formula; space group; system; method; remark; result
Mo3Te8Ti; P-6m2; neutral missing molybdenum atom (site 2 of 2), 36-atom simulation cell; mBEEF; -; DOS within ~0.4 eV of EF 0.494 states/eV per atom
I6Mn2Pb; C2/m; two-dimensional crystal, N = 2 layers; LDA; -; magnetic moment 1.11 Bohr magnetons per atom
AlIn2P3; Pm; neutral missing phosphorus atom (site 6 of 6), 24-atom supercell, referenced to the pure elements; PBEsol; -; defect formation enthalpy ΔHf 3.02 eV
tetragonal Fe2B; I4/mcm; Pb substituting for Fe, 1 in 16; HSE06; -; "DOS within ~0.4 eV of EF 0.277 states/eV per atom; spin polarization P close to the Fermi level -25.08 %; total spin magnetic moment of the cell 39.57 μB; maximum atom-resolved spin moment 3.012 μB"
Ag2ScY3; P4/mmm; -; r2SCAN; -; volume per atom 25.6 A^3/atom
In2STe2; Fdd2; neutral missing indium atom, 30-atom supercell, referenced to the pure elements; r2SCAN+D3(BJ); doubtful: it includes the strain energy of another functional's geometry; defect formation enthalpy ΔHf 2.40 eV
LaN3Zn3; P6_3/mmc; neutral missing lanthanum atom, 42-atom simulation cell; HSE06; -; "calculated widest gap in the density of states around EF 1.748 eV; calculated energy gap between occupied and unoccupied states 0.000 eV; total spin magnetic moment of the cell 1 μB; maximum atom-resolved spin moment 0.199 μB"
Ca3Si4Zn2; C2/m; (010) surface, 4.1 Å thick; r2SCAN; -; DOS within ~0.2 eV of EF 0.626 states/eV per atom
silver tetrachloroaurate (AgAuCl4); -; mercury incorporated on the silver sublattice in a sheet, substitution level 1/6; PBEsol; -; work function φ 5.75 eV
CdHgTe4Zn2; I-4; -; r2SCAN0; -; calculated VBM–CBM gap 2.25 eV
LaLuO6Sc2; Imm2; chlorine incorporated on the oxygen sublattice (site 3 of 3), substitution level 1/18; PBEsol; -; substitutional energy 4.68 eV
perovskite lanthanum indate; -; sodium incorporated on the indium sublattice, substitution level 1/8; r2SCAN; -; "total spin magnetic moment of the cell 2 μB; maximum atom-resolved spin moment 0.197 μB"
IrTaZn2; F-43m; -; r2SCAN; -; heat of formation -0.33 eV per atom
C4Mg7Pd; Amm2; mid pair; PBEsol; -; defect pairing energy (negative when pairing is favourable) -0.655 eV
AsLaNNi2; Cmcm; -; PBEsol; -; volume per atom 14.2 A^3/atom
Au2Sc2Zn3; C2/m; (100) surface, 8.8 Å thick; r2SCAN+rVV10; -; work function φ 3.80 eV